{"formula": "AuAg₂CsTe₂", "sg": "No. 2", "xc": "HSE06", "calculated direct gap Eg^dir [eV]": 1.54}
{"formula": "Mg₂GdP₂", "sg": "No. 164", "xc": "r²SCAN", "incompressibility [GPa]": 77}
{"formula": "SnKSb", "sg": "No. 186", "xc": "r²SCAN", "calculated direct gap Eg^dir [eV]": 0.59}
{"formula": "Cu₃OsHf₄", "sg": "No. 123", "xc": "PBE", "mass density [g/cm^3]": 13.23, "energy above the convex hull of competing phases [meV/atom]": 36, "cohesive energy Ec [eV/atom]": 5.84, "density of states at the Fermi energy [per eV per atom]": 0.85}
{"formula": "Ba4Cu3FeO8", "sg": "P42/mmc", "xc": "r²SCAN+U", "site magnetic moment (max.) [Bohr magnetons]": 3.87, "magnetic polarization J [T]": 0.00, "ferromagnetic stabilization energy relative to the lowest competing magnetic order [meV per magnetic atom]": -156}
{"formula": "ordered Cs₀.₅K₀.₅PbF₃", "sg": "No. 123", "xc": "PBE", "V/N [Å³/atom]": 23}
{"formula": "MoNaS₂", "sg": "No. 2", "xc": "r²SCAN", "heat of formation [eV/atom]": -1.1}
{"formula": "PdAg₂Br₆", "sg": "No. 162", "xc": "HSEsol", "magnetic moment per atom [μB per atom]": 0.0}